Calculated properties

PET-OMat-S (machine-learned potential) run on Ni4CdGe in P-6m2 finished: Voigt–Reuss–Hill shear modulus = 25.72 GPa, E_Hill = 73.07 GPa, elastic stiffness constant C11 = 217.9 GPa, elastic stiffness constant C12 = 181.3 GPa, elastic stiffness constant C13 = 73.42 GPa, elastic stiffness constant C33 = 288.1 GPa